Computed values

1. InS (indium sulfide), nanosheet, uniaxial strain of +0.8% in the sheet plane, transverse to the shortest primitive vector: DFT (PBEsol) calculated smallest valence-to-conduction band gap at the same k-point 1.952 eV
2. simple cubic Sb, optimized from Pm-3m input geometry: PBEsol+D3(BJ) (remark: doubtful) density of states within about 0.4 eV of the Fermi energy 0.466 states/eV per atom
3. orthorhombic Pd3Pt3Si2 (palladium platinum silicide) (space group Pmmm): DFT (PBE) calculated VBM–CBM gap 0.0 eV
4. Pt2Cu3Al5 (space group P4/mmm), -0.75% biaxial strain in the (001) plane: DFT (LDA) (remark: doubtful) density of states within about 0.2 eV of the Fermi energy 0.283 states/eV per atom